## rock salt Al0.67Sc0.33N with Lu on 8.33% of the cation sites, stress-free, one quasi-random Al28Sc16Lu4N48 cell
r²SCAN+rVV10 results
effective coordination number around Al: 5.8
average first-shell bond length of Al: 2.087 angstrom
effective coordination number around Sc: 5.9
average first-shell bond length of Sc: 2.178 angstrom
effective coordination number around Lu: 5.9
average first-shell bond length of Lu: 2.226 angstrom

## AlN, layered hexagonal, buckling suppressed by constraint, Gd dopant on 33.3% of cation sites, pinned to the wurtzite polymorph's (0001) surface mesh, biaxial in-plane strain of +3%, cation disorder from a single Al₃₂Gd₁₆N₄₈ SQS
r²SCAN+rVV10 results
effective coordination number around Al: 3.6
average first-shell bond length of Al: 1.908 angstrom
effective coordination number around Gd: 4.4
average first-shell bond length of Gd: 2.260 angstrom
effective coordination number around N: 3.1
average first-shell bond length of N: 1.950 angstrom

## yttrium-doped Al₀.₈₃Sc₀.₁₇N, rocksalt phase, doping level 4.17% of cation sites, fully relaxed Al₃₈Sc₈Y₂N₄₈ supercell, one special quasi-random structure
r²SCAN+rVV10 results
effective coordination number around Al: 5.9
average first-shell bond length of Al: 2.059 angstrom
effective coordination number around Sc: 5.9
average first-shell bond length of Sc: 2.147 angstrom
effective coordination number around Y: 5.9
average first-shell bond length of Y: 2.209 angstrom

## sphalerite-type AlN with Lu occupying 4.17% of the cation sublattice, fully relaxed Al₄₆Lu₂N₄₈ supercell, one special quasi-random structure
r²SCAN+rVV10 results
effective coordination number around Al: 4.0
average first-shell bond length of Al: 1.895 angstrom
effective coordination number around Lu: 4.0
average first-shell bond length of Lu: 2.122 angstrom
effective coordination number around N: 3.9
average first-shell bond length of N: 1.899 angstrom

## Al₀.₈₃Sc₀.₁₇N, layered hexagonal, buckling suppressed by constraint, Ga dopant on 16.7% of cation sites, fully relaxed Al₃₂Sc₈Ga₈N₄₈ supercell, one special quasi-random structure
r²SCAN+rVV10 results
effective coordination number around Al: 4.5
average first-shell bond length of Al: 1.960 angstrom
effective coordination number around Ga: 4.5
average first-shell bond length of Ga: 1.995 angstrom
effective coordination number around Sc: 4.9
average first-shell bond length of Sc: 2.097 angstrom

## lutetium-doped Al₀.₇₅Sc₀.₂₅N, rocksalt phase, doping level 2.08% of cation sites, fully relaxed Al₃₅Sc₁₂LuN₄₈ supercell, one special quasi-random structure
r²SCAN+rVV10 results
effective coordination number around Al: 5.9
average first-shell bond length of Al: 2.060 angstrom
effective coordination number around Sc: 5.9
average first-shell bond length of Sc: 2.157 angstrom
effective coordination number around Lu: 5.9
average first-shell bond length of Lu: 2.191 angstrom

## AlN, layered hexagonal, buckling suppressed by constraint, B dopant on 8.33% of cation sites, pinned to the wurtzite polymorph's (0001) surface mesh, biaxial in-plane strain of +3%, cation disorder from a single Al₄₄B₄N₄₈ SQS
r²SCAN+rVV10 results
effective coordination number around Al: 4.0
average first-shell bond length of Al: 1.887 angstrom
effective coordination number around B: 3.0
average first-shell bond length of B: 1.530 angstrom
effective coordination number around N: 3.4
average first-shell bond length of N: 1.808 angstrom

## wz-Al₀.₆₇Sc₀.₃₃N with a cation-site Ga concentration of 8.33%, (0001)-oriented film at -2% biaxial strain, single Al₂₈Sc₁₆Ga₄N₄₈ special quasirandom structure
r²SCAN+rVV10 results
effective coordination number around Al: 4.0
average first-shell bond length of Al: 1.893 angstrom
effective coordination number around Sc: 4.0
average first-shell bond length of Sc: 2.058 angstrom
effective coordination number around Ga: 4.0
average first-shell bond length of Ga: 1.945 angstrom

## AlN, layered hexagonal, buckling suppressed by constraint, Dy dopant on 8.33% of cation sites, fully relaxed Al₄₄Dy₄N₄₈ supercell, one special quasi-random structure
r²SCAN+rVV10 results
effective coordination number around Al: 4.5
average first-shell bond length of Al: 1.953 angstrom
effective coordination number around Dy: 4.9
average first-shell bond length of Dy: 2.211 angstrom
effective coordination number around N: 4.4
average first-shell bond length of N: 1.963 angstrom

## layered hexagonal (held flat) AlN with Zn on 12.5% of the cation sites and Zr on 12.5% of the cation sites, stress-free, one quasi-random Al36Zn6Zr6N48 cell
r²SCAN+rVV10 results
effective coordination number around Al: 4.4
average first-shell bond length of Al: 1.948 angstrom
effective coordination number around Zr: 4.7
average first-shell bond length of Zr: 2.095 angstrom
effective coordination number around Zn: 4.6
average first-shell bond length of Zn: 2.085 angstrom

## AlN, layered hexagonal, buckling suppressed by constraint, Sc dopant on 33.3% of cation sites, pinned to the wurtzite polymorph's (0001) surface mesh, biaxial in-plane strain of 0%, cation disorder from a single Al₃₂Sc₁₆N₄₈ SQS
r²SCAN+rVV10 results
effective coordination number around Al: 3.6
average first-shell bond length of Al: 1.861 angstrom
effective coordination number around Sc: 4.4
average first-shell bond length of Sc: 2.043 angstrom
effective coordination number around N: 3.6
average first-shell bond length of N: 1.909 angstrom

## aluminum-doped tetragonal ZrO₂ (space group P42/nmc) with Al on 6.25% of its cation sites and compensating vacancies on 1.56% of its O sites, polar-phase (111) in-plane lattice, ε_∥ = -3%, this phase in its lowest-energy epitaxial orientation, single quasirandom Zr₃₀Al₂O₆₃ supercell
r²SCAN+rVV10 results
effective coordination number around Al: 4.1
average first-shell bond length of Al: 1.828 angstrom
effective coordination number around Zr: 6.5
average first-shell bond length of Zr: 2.137 angstrom
effective coordination number around O: 3.2
average first-shell bond length of O: 2.113 angstrom

## antipolar Pbca phase of HfO₂ with Al substituted on 6.25% of the cation sites and 1.56% of the O sites vacant for charge compensation, polar-phase (001) in-plane lattice, ε_∥ = 0%, this phase in its lowest-energy epitaxial orientation, single quasirandom Hf₃₀Al₂O₆₃ supercell
r²SCAN+rVV10 results
effective coordination number around Al: 5.7
average first-shell bond length of Al: 1.962 angstrom
effective coordination number around Hf: 6.7
average first-shell bond length of Hf: 2.126 angstrom
effective coordination number around O: 3.4
average first-shell bond length of O: 2.113 angstrom

## wurtzite AlN with Mg on 16.7% of the cation sites and Zr on 16.7% of the cation sites, (0001) film at 0% biaxial strain, one quasi-random Al32Mg8Zr8N48 cell
r²SCAN+rVV10 results
effective coordination number around Al: 3.9
average first-shell bond length of Al: 1.903 angstrom
effective coordination number around Mg: 3.9
average first-shell bond length of Mg: 2.063 angstrom
effective coordination number around Zr: 4.0
average first-shell bond length of Zr: 2.063 angstrom

## layered hexagonal (held flat) AlN with Ca on 8.33% of the cation sites and O on 8.33% of the anion sites, stress-free, one quasi-random Al44Ca4N44O4 cell
r²SCAN+rVV10 results
effective coordination number around Al: 4.5
average first-shell bond length of Al: 1.942 angstrom
effective coordination number around Ca: 4.9
average first-shell bond length of Ca: 2.220 angstrom
effective coordination number around N: 4.4
average first-shell bond length of N: 1.953 angstrom

## antipolar Pbca phase of ZrO₂ with 3.12% of the cations replaced by Al, another 3.12% by Y and 1.56% of the O atoms removed for charge compensation, fully relaxed Zr₃₀AlYO₆₃ supercell, one special quasi-random structure
r²SCAN+rVV10 results
effective coordination number around Al: 4.9
average first-shell bond length of Al: 1.903 angstrom
effective coordination number around Zr: 6.7
average first-shell bond length of Zr: 2.145 angstrom
effective coordination number around Y: 6.9
average first-shell bond length of Y: 2.276 angstrom

## Si-substituted AlN in the rocksalt structure (cation-site occupancy: 18.8% Si, 6.25% compensating vacancies), fully relaxed Al₃₆Si₉N₄₈ supercell, one special quasi-random structure
r²SCAN+rVV10 results
effective coordination number around Al: 5.8
average first-shell bond length of Al: 2.004 angstrom
effective coordination number around Si: 5.5
average first-shell bond length of Si: 1.895 angstrom
effective coordination number around N: 5.4
average first-shell bond length of N: 1.979 angstrom

## wurtzite AlN with Mg on 8.33% of the cation sites and Si on 8.33% of the cation sites, (0001) film at +3% biaxial strain, one quasi-random Al40Mg4Si4N48 cell
r²SCAN+rVV10 results
effective coordination number around Al: 3.9
average first-shell bond length of Al: 1.912 angstrom
effective coordination number around Mg: 4.0
average first-shell bond length of Mg: 2.061 angstrom
effective coordination number around Si: 3.9
average first-shell bond length of Si: 1.799 angstrom

## antipolar Pbca phase of HfO₂ with 12.5% of the cations replaced by Al, another 6.25% by Ce and 3.12% of the O atoms removed for charge compensation, fully relaxed Hf₂₆Al₄Ce₂O₆₂ supercell, one special quasi-random structure
r²SCAN+rVV10 results
effective coordination number around Al: 5.0
average first-shell bond length of Al: 1.891 angstrom
effective coordination number around Hf: 6.7
average first-shell bond length of Hf: 2.128 angstrom
effective coordination number around Ce: 6.8
average first-shell bond length of Ce: 2.305 angstrom

## aluminum-doped tetragonal Hf₀.₅Zr₀.₅O₂ (space group P42/nmc) with Al on 12.5% of its cation sites and compensating vacancies on 3.12% of its O sites, polar-phase (001) in-plane lattice, ε_∥ = +2%, this phase in its lowest-energy epitaxial orientation, single quasirandom Hf₁₄Zr₁₄Al₄O₆₂ supercell
r²SCAN+rVV10 results
remark: the tetragonal cell is distorted, and is tetragonal only on average
effective coordination number around Al: 4.2
average first-shell bond length of Al: 1.823 angstrom
effective coordination number around Hf: 6.1
average first-shell bond length of Hf: 2.120 angstrom
effective coordination number around Zr: 6.4
average first-shell bond length of Zr: 2.152 angstrom

## AlN (wurtzite), Zn content 4.17% and Zr content 4.17% of cation sites, fully relaxed Al₄₄Zn₂Zr₂N₄₈ supercell, one special quasi-random structure
r²SCAN+rVV10 results
effective coordination number around Al: 4.0
average first-shell bond length of Al: 1.892 angstrom
effective coordination number around Zn: 4.0
average first-shell bond length of Zn: 2.029 angstrom
effective coordination number around Zr: 4.0
average first-shell bond length of Zr: 2.049 angstrom

## B3-type AlN:Si with cation-site occupancies of 6.25% Si and 2.08% compensating vacancies, fully relaxed Al₄₄Si₃N₄₈ supercell, one special quasi-random structure
r²SCAN+rVV10 results
effective coordination number around Al: 4.0
average first-shell bond length of Al: 1.886 angstrom
effective coordination number around Si: 3.9
average first-shell bond length of Si: 1.765 angstrom
effective coordination number around N: 3.9
average first-shell bond length of N: 1.876 angstrom

## Al₀.₇₅Sc₀.₂₅N, layered hexagonal, buckling suppressed by constraint, Ga dopant on 33.3% of cation sites, fully relaxed Al₂₀Ga₁₆Sc₁₂N₄₈ supercell, one special quasi-random structure
r²SCAN+rVV10 results
effective coordination number around Al: 4.4
average first-shell bond length of Al: 1.965 angstrom
effective coordination number around Ga: 4.3
average first-shell bond length of Ga: 1.998 angstrom
effective coordination number around Sc: 4.8
average first-shell bond length of Sc: 2.113 angstrom

## wz-Al₀.₆₇Sc₀.₃₃N with a cation-site La concentration of 16.7%, (0001)-oriented film at -3% biaxial strain, single Al₂₄Sc₁₆La₈N₄₈ special quasirandom structure
r²SCAN+rVV10 results
effective coordination number around Al: 4.0
average first-shell bond length of Al: 1.911 angstrom
effective coordination number around Sc: 4.0
average first-shell bond length of Sc: 2.090 angstrom
effective coordination number around La: 4.0
average first-shell bond length of La: 2.347 angstrom

## wz-AlN with a cation-site Sb concentration of 4.17%, fully relaxed Al₄₆Sb₂N₄₈ supercell, one special quasi-random structure
r²SCAN+rVV10 results
effective coordination number around Al: 4.0
average first-shell bond length of Al: 1.897 angstrom
effective coordination number around Sb: 3.1
average first-shell bond length of Sb: 2.094 angstrom
effective coordination number around N: 3.9
average first-shell bond length of N: 1.900 angstrom

## AlN (wurtzite), Mg content 8.33% and Hf content 8.33% of cation sites, (0001)-oriented film at -2% biaxial strain, single Al₄₀Mg₄Hf₄N₄₈ special quasirandom structure
r²SCAN+rVV10 results
effective coordination number around Al: 4.0
average first-shell bond length of Al: 1.878 angstrom
effective coordination number around Mg: 4.0
average first-shell bond length of Mg: 2.029 angstrom
effective coordination number around Hf: 4.0
average first-shell bond length of Hf: 2.021 angstrom

## wurtzite Al0.67Sc0.33N with B on 8.33% of the cation sites, (0001) film at -2% biaxial strain, one quasi-random Al28Sc16B4N48 cell
r²SCAN+rVV10 results
effective coordination number around Al: 4.0
average first-shell bond length of Al: 1.887 angstrom
effective coordination number around Sc: 4.0
average first-shell bond length of Sc: 2.070 angstrom
effective coordination number around B: 2.9
average first-shell bond length of B: 1.501 angstrom

## AlN (wurtzite), B content 16.7% and Y content 16.7% of cation sites, fully relaxed Al₃₂B₈Y₈N₄₈ supercell, one special quasi-random structure
r²SCAN+rVV10 results
effective coordination number around Al: 3.9
average first-shell bond length of Al: 1.897 angstrom
effective coordination number around B: 3.0
average first-shell bond length of B: 1.517 angstrom
effective coordination number around Y: 4.3
average first-shell bond length of Y: 2.239 angstrom

## layered hexagonal (held flat) AlN with Cr on 8.33% of the cation sites, stress-free, one quasi-random Al44Cr4N48 cell
r²SCAN+rVV10 results
effective coordination number around Al: 4.7
average first-shell bond length of Al: 1.948 angstrom
effective coordination number around Cr: 4.9
average first-shell bond length of Cr: 2.013 angstrom
effective coordination number around N: 4.8
average first-shell bond length of N: 1.953 angstrom

## monoclinic (P21/c) Hf₀.₅Zr₀.₅O₂ with Al on 6.25% and Ce on 3.12% of cation sites and compensating vacancies on 1.56% of O sites, fully relaxed Zr₁₅Hf₁₄Al₂CeO₆₃ supercell, one special quasi-random structure
r²SCAN+rVV10 results
effective coordination number around Al: 5.3
average first-shell bond length of Al: 1.934 angstrom
effective coordination number around Hf: 6.6
average first-shell bond length of Hf: 2.124 angstrom
effective coordination number around Zr: 6.6
average first-shell bond length of Zr: 2.135 angstrom

## tetragonal HfO₂:Al,Nb (P42/nmc, 6.25% Al and 6.25% Nb relative to all cations), polar-phase (001) in-plane lattice, ε_∥ = -2%, this phase in its lowest-energy epitaxial orientation, single quasirandom Hf₂₈Al₂Nb₂O₆₄ supercell
r²SCAN+rVV10 results
remark: the tetragonal cell is distorted, and is tetragonal only on average
effective coordination number around Al: 4.0
average first-shell bond length of Al: 1.806 angstrom
effective coordination number around Hf: 6.3
average first-shell bond length of Hf: 2.108 angstrom
effective coordination number around Nb: 5.7
average first-shell bond length of Nb: 1.997 angstrom

## cation-deficient wurtzite AlN with 6.25% of cation sites vacant to compensate Zr on 18.8% of cation sites, fully relaxed Al₃₆Zr₉N₄₈ supercell, one special quasi-random structure
r²SCAN+rVV10 results
effective coordination number around Al: 4.0
average first-shell bond length of Al: 1.897 angstrom
effective coordination number around Zr: 4.1
average first-shell bond length of Zr: 2.083 angstrom
effective coordination number around N: 3.6
average first-shell bond length of N: 1.919 angstrom